Formula, Symmetry, Functional, Remark, Magnetic moment [μB/atom]
Bi₂FeO₅, #90, r2SCAN+U, -, 0.38
Ca5Nb3O12, P21/c, DFT-r2SCAN, -, 0.00
YGeO₃, #92, DFT-r2SCAN, -, 0.00
YIn₃O₃, #156, DFT-r2SCAN, -, 0.00
CuFeSc₂O₅, #194, r2SCAN+U, -, 0.00
GaSnF₇, #148, r2SCAN+U+rVV10, -, 0.00
Hf3TiN5, P-1, DFT-r2SCAN, -, 0.00
V₃PdSb₃, #40, r2SCAN+rVV10, -, 0.00
AgNbSiS₄, #166, r2SCAN+rVV10, -, 0.00
B6C, R-3m, DFT-r2SCAN, -, 0.00
Mg₂Co₆C, #225, DFT-r2SCAN, -, 0.79
YCuNiS₄, #91, r2SCAN+rVV10, -, 0.00
Mg₂MnRuN₄, #8, DFT-r2SCAN, -, 0.12
CuSiO₃, #55, r2SCAN+U, the magnetic order is undecided, 0.00
Cs₃Fe₂GaO₆, #4, DFT-r2SCAN, -, 0.00
Hf₇Si, #62, DFT-r2SCAN, -, 0.00
YScO₃, #161, DFT-r2SCAN, -, 0.00
CuMgNiCoSe₄, #11, r2SCAN+rVV10, the magnetic order is undecided, 0.28
BaPdSc2O6, P-31m, DFT-r2SCAN, -, 0.00
Fe6BP2, P-62m, revTPSS, -, 1.26
rhombohedral PbZrO₃, #161, DFT-r2SCAN, -, 0.00
BaBi₃Te₃IF₄, #156, r2SCAN+rVV10, -, 0.00
Hf₂TiN₄, #36, r2SCAN+rVV10, -, 0.00
ordered In₀.₂₅Al₀.₇₅P, #215, DFT-r2SCAN, -, 0.00